First-principles data

BiCd4Cs4P2Sb (P4mm), superlattice with 1/1 periodicity by PET-OMat-S (machine-learned potential) → bulk modulus K 14 GPa
Y-Cr-Fe-In compound Y2CrFeIn (Pmma), superlattice with 2/2 periodicity by PET-OMat-S (machine-learned potential) → bulk modulus K 64 GPa
yttrium bismuth indium oxide YBiIn2O6 (P-6m2), superlattice with 2/2 periodicity by MACE-MPA-0 (machine-learned potential) → bulk modulus K 138 GPa
ordered Cd0.5Hg0.5Se (P-4m2), superlattice with 1/1 periodicity by LDA → bulk modulus K 58 GPa